Computed values

Crystal	Symmetry	Functional	Bulk modulus K calculated within the RPA [GPa]	measured
NaCl-type LaSb	-	the RPA on the bulk modulus (on r2SCAN's orbitals)	59.5	bulk modulus = 71.5 GPa
LiCuGe	P4/nmm	the RPA on the bulk modulus (on r2SCAN's orbitals)	36.7	-
Hf2ZrO	Cc	the RPA on the bulk modulus (on r2SCAN's orbitals)	155	-
TiCoRuAl	F-43m	the RPA on the bulk modulus (on r2SCAN's orbitals)	195	-
Y5Ti3N8	R-3m	the RPA on the bulk modulus (on r2SCAN's orbitals)	205	-
ThMo2Si2C	P4/mmm	the RPA on the bulk modulus (on r2SCAN's orbitals)	202	-
Ir4ZnAl3	Pmmm	the RPA on the bulk modulus (on r2SCAN's orbitals)	232.6	-
AsTe5	P-3m1	the RPA on the bulk modulus (on r2SCAN's orbitals)	55.6	-